compound  space group  case  method  remark  result  expt.
BiInO2  R-3m  -  HSE06 with spin-orbit coupling  -  theoretical energy gap 0.00 eV  -
ordered TaTe0.5S1.5  Imm2  -  r2SCAN  -  shear modulus of elasticity 19 GPa; elastic modulus 48 GPa  -
Mo7SbW24  Fm-3m  -  r2SCAN  -  mass density 16.94 g/cm3; E_coh 7.23 eV per atom; DOS at E_F 0.34 per eV per atom  -
MgNi2  Fd-3m  -  r2SCAN+rVV10  -  shear modulus of elasticity 74 GPa; elastic modulus 188 GPa  -
N6TiZr5  P6_3/mcm  (11-20) surface  the study of adsorption in HSE06 (starting from r2SCAN's structures)  -  H adsorption energy (HSE06) -1.11 eV; S adsorption energy (HSE06) -2.98 eV; difference in adsorption energies (H minus S) at the HSE06 level 1.87 eV  -
Bi24V2O41  P222  Pb on Bi's site  r2SCAN, against HSE06's band edges  -  depth of the donor charge transition level from the CBM 1.75 eV; depth ΔE of the deepest defect level from the closer of E_c and E_v 1.05 eV; E_A − E_V of the dopant 1.05 eV  -
GeInO3  P-31m  (0001) surface  band alignment in G0W0 (on r2SCAN's bands)  about 0.5 eV less on a face of like energy  E_CBM − E(H⁺/H₂) at pH 7 (G0W0, vacuum energy scale) -0.08 eV; limiting overpotential available for splitting neutral water at the most stable facet from one-shot GW -0.08 eV  -
CuPd4  I4/mmm  -  r2SCAN  -  mean atomic volume 14.3 Å³ per atom  -
FeO48Sc7Sr16W8  P-1  -  r2SCAN+U  -  theoretical energy gap 0.00 eV  -
Rb3Pt2Hg7  I4/mmm  -  r2SCAN+rVV10  -  net spin moment 0.00 Bohr magnetons per atom  -
Bi8La4Pd3  P-4m2  (102) surface  r2SCAN+rVV10  -  γ_surf 0.87 J m⁻²  -
CdIn4Sb4Se  R3m  (11-20) surface  r2SCAN+rVV10  -  ionization energy 4.90 eV  -
NaVTeO6  P-31c  -  r2SCAN  -  mean atomic volume 12.7 Å³ per atom  -
C5Nb5Zr  C2/m  Si as a dilute alloying solute  r2SCAN  -  enthalpy of solution of Si substituting for C 2.02 eV; solution energy of Si on the C site at saturation 3.51 eV; volume change per Si atom substituting for C 12.2 Å³  -
As8Ga9N  P1  -  r2SCAN  -  bulk modulus 78 GPa  -
rock-salt YN  Fm-3m  -  r2SCAN  -  mass density 5.83 g/cm3; energy above the convex hull of competing phases -334 meV per atom; E_coh 6.41 eV per atom  density = 5.9 g/cm³ (cubic, theoretical (fully dense) density), cohesive energy = 1197 kJ/mol (heats of formation)